First-principles data

YbCoIn5 (P4/mmm), neutral cobalt interstitial, simulation box of 28 atoms
functional: HSE06
remark: doubtful
density of states within about 0.4 eV of the Fermi energy: 0.329 states/eV per atom
total magnetization of the cell: 6.287 μB

Ta3Nb2TiC6 (P1), neutral titanium-on-niobium antisite defect (site 1 of 2), simulation box of 24 atoms
functional: r2SCAN
density of states within about 0.4 eV of the Fermi energy: 0.317 states/eV per atom

ZrVSe4 (P21)
functional: HSE06
density of states within about 0.4 eV of the Fermi energy: 0.147 states/eV per atom
spin polarization near EF: 62.97 %
highest spin moment of any atom: 1.680 μB

TiTa5Nb2 (I4/mmm)
functional: r2SCAN
density of states within about 0.4 eV of the Fermi energy: 1.352 states/eV per atom

YGe (Pnma), antimony-on-germanium substitution, 1/16 substitution
functional: AM05
density of states within about 0.4 eV of the Fermi energy: 0.495 states/eV per atom

KVS2O8 (C2/m), neutral V interstitial, 36-atom cell
functional: PBEsol
density of states within about 0.4 eV of the Fermi energy: 0.267 states/eV per atom
spin polarization near EF: 99.99 %
total magnetization of the cell: 11 μB
highest spin moment of any atom: 2.303 μB

ScNbRuRh (F-43m), neutral Sc-on-Rh antisite, 32-atom cell
functional: r2SCAN+SOC
density of states within about 0.4 eV of the Fermi energy: 0.822 states/eV per atom

CaNi3Al2 (P6/mmm)
functional: optB88-vdW
density of states within about 0.4 eV of the Fermi energy: 0.442 states/eV per atom

Rb2LiCdF6 (Fm-3m), sodium-on-lithium substitution, 1/4 substitution
functional: r2SCAN
density of states within about 0.4 eV of the Fermi energy: 0.525 states/eV per atom

1T-TaS2 (P-3m1), O substituting for S, 5.56% O
functional: HSEsol+SOC
remark: doubtful: the cells may differ in a second way, such as a distortion that only some of them made, so their differences needn't come from the stated change
density of states within about 0.4 eV of the Fermi energy: 0.302 states/eV per atom

Ta2NbMoSe8 (Imm2), neutral selenium vacancy defect (site 4 of 4), simulation box of 24 atoms
functional: LDA
density of states within about 0.4 eV of the Fermi energy: 0.518 states/eV per atom

TiNb2Mo4Al (R-3m), neutral aluminum-on-molybdenum antisite defect (14-fold site), simulation box of 32 atoms
functional: HSE06
density of states within about 0.4 eV of the Fermi energy: 0.756 states/eV per atom

ordered Sn0.6Ge0.4 (Cm), neutral tin vacancy defect (site 2 of 6), simulation box of 30 atoms
functional: PBEsol
density of states within about 0.4 eV of the Fermi energy: 0.303 states/eV per atom

Ge2SiC (Pm), gallium-on-silicon substitution (next to 3 C), 1/6 substitution
functional: PBEsol
remark: doubtful: the average over energy may be far from the value at the Fermi level itself, and can even change the other way
density of states within about 0.4 eV of the Fermi energy: 0.088 states/eV per atom

LaZnIn (P6_3mc), cadmium-on-indium substitution, 1/8 substitution
functional: PBEsol
density of states within about 0.4 eV of the Fermi energy: 0.619 states/eV per atom

IrRhNi2Al4 (P4/mmm)
functional: BLYP
density of states within about 0.4 eV of the Fermi energy: 0.399 states/eV per atom

Zn3Al4Ga (R-3m)
functional: HSE06
density of states within about 0.4 eV of the Fermi energy: 0.281 states/eV per atom
maximum zone-centre phonon frequency ω_max of the modelled cell: 300.8 cm-1

CaLaRh2 (P4/mmm), neutral lanthanum-on-calcium antisite defect, simulation box of 32 atoms
functional: HSE06
density of states within about 0.4 eV of the Fermi energy: 0.334 states/eV per atom

Ba2IrPtGe (P4/nmm), neutral platinum vacancy defect, simulation box of 30 atoms
functional: HSEsol
density of states within about 0.4 eV of the Fermi energy: 0.352 states/eV per atom

Ta4Ir5 (I4/mmm)
functional: PBEsol
density of states within about 0.4 eV of the Fermi energy: 0.638 states/eV per atom

CaPdAs2 (P2_1/m)
functional: PBEsol
density of states within about 0.4 eV of the Fermi energy: 0.343 states/eV per atom

ZrIrCo4 (F-43m)
functional: TM
density of states within about 0.4 eV of the Fermi energy: 1.187 states/eV per atom
spin polarization near EF: -59.65 %
highest spin moment of any atom: 1.569 μB

VAl12 (Im-3), mercury-on-aluminum substitution, 1/24 substitution
functional: r2SCAN
density of states within about 0.4 eV of the Fermi energy: 0.505 states/eV per atom

Sc3ZrN4 (Cmmm)
functional: HSE06
density of states within about 0.4 eV of the Fermi energy: 0.133 states/eV per atom

Mn3Co8Si5 (Pm-3m)
functional: PBEsol
density of states within about 0.4 eV of the Fermi energy: 0.416 states/eV per atom
spin polarization near EF: 14.85 %
highest spin moment of any atom: 3.034 μB

C54 TiSi2, calcium-on-titanium substitution, 1/12 substitution
functional: r2SCAN+rVV10
density of states within about 0.4 eV of the Fermi energy: 0.384 states/eV per atom

TaMoN (P4/nmm), magnesium-on-molybdenum substitution, 1/8 substitution
functional: HSE06
density of states within about 0.4 eV of the Fermi energy: 0.246 states/eV per atom

Ti4Nb3N7 (C2/m), neutral niobium vacancy defect (site 2 of 2), simulation box of 42 atoms
functional: vdW-DF-cx
density of states within about 0.4 eV of the Fermi energy: 0.361 states/eV per atom

MoPtPdNi (P4mm), neutral platinum-on-nickel antisite defect, simulation box of 32 atoms
functional: HSE06
density of states within about 0.4 eV of the Fermi energy: 0.551 states/eV per atom

ZrS (P4/nmm), tungsten-on-zirconium substitution, 1/16 substitution
functional: HSE06
density of states within about 0.4 eV of the Fermi energy: 0.393 states/eV per atom

Ti4NbC4 (I4/m)
functional: PBEsol
density of states within about 0.4 eV of the Fermi energy: 0.378 states/eV per atom

IrRhNiAl3 (P3m1), Zn substituting for Al (next to 3 Ir, 2 Ni and 3 Rh), 1 in 18
functional: mBEEF
density of states within about 0.4 eV of the Fermi energy: 0.481 states/eV per atom